Simulation summary

non-crystalline HfO2 with 6.7 surface OH groups per square nanometer, reaction O-H* + Hf(MeCp)2Me2 → O-Hf(MeCp)2Me* + CH4 (Hf(MeCp)2Me2 = dimethylbis(methylcyclopentadienyl)hafnium) at a full inhibitor layer of acetylacetone (enol) (bound by Hacac + OH* → C5H7O2* + H2O; 3.3 per nm²), A = 1.19 nm² per cell | rev-vdW-DF2//r2SCAN+rVV10 (remark: not checked against measurements; from a constrained structure, not a true saddle; one patch of a glass that a learned potential made) | transition-state energy (relative to the separated reactants) 3.11 eV | activation barrier (from the adsorbed state) 3.75 eV | shift of the transition-state energy by the inhibitor (inhibited less uninhibited surface, each at its best site) 3.40 eV
bare Ru(0001) surface, reaction [C8H17S]* + Hf(NMe2)4 → NMe2* + [C8H17S]Hf(NMe2)3 (Hf(NMe2)4 = tetrakis(dimethylamido)hafnium) at a full inhibitor layer of 1-octanethiol (bound by OctSH → C8H17S* + ½ H2; 5.7 per nm²), A = 1.57 nm² per cell | optB88-vdW//r2SCAN+rVV10 (remark: not checked against measurements; an inhibitor lifts off the surface, over an unknown barrier; from a constrained structure, not a true saddle) | transition-state energy (relative to the separated reactants) 8.02 eV | activation barrier (from the adsorbed state) 8.72 eV